orthorhombic TiMgGeO<sub>5</sub> (#38), (100) biaxial strain, ε = +1.5% by PET-OMat-S (machine-learned potential) => strain energy E<sub>s</sub> 5.008 meV atom⁻¹, average in-plane normal stress (+ tensile, − compressive) 4.652 GPa
MgB2F8 (P-3m1) by SevenNet-0+D3(BJ) (machine-learned potential) => bulk modulus B<sub>0</sub> 27 GPa